Computed values

r2SCAN meta-GGA run on orthorhombic GaAlIn₂P₂As₂ in Cmm2, #35 finished: ΔE relative to the P2 configuration = 0.095 meV/atom
optPBE-vdW run on HfGe3O8 in P-1, P-1 order with 46% unlike pairs (remark: doubtful: it includes the strain energy of another functional's geometry) finished: ΔE relative to the P2 configuration = -0.992 meV/atom